Simulation summary

r²SCAN predicts that Y substituting for Nb in Li3NbO4 (space group I-43m) (1 in 4) has a length of lattice vector a of 8.513 Å, an average distance from the impurity site to the 3 nearest atoms of 2.176 Å and a volume change per atom of 4.234 %.